Calculated properties

the gas-phase dissociative ionization e⁻ + PGMEA → CH3OCH2CH(O)CH3 + CH3CO⁺ + 2 e⁻, parent molecule: 1-methoxy-2-propyl acetate
functional: CCSD(T)//ωB97X-D3(BJ)
0 K thermochemical limit for the reaction: 11.24 eV

gas-phase dissociative ionization e⁻ + CrO2Et2 → CrO2Et⁺ + C2H5 + 2 e⁻
functional: PBE0-D3(BJ)//ωB97X-D3(BJ)
remark: not checked against measurements
0 K thermochemical limit for the reaction: 10.90 eV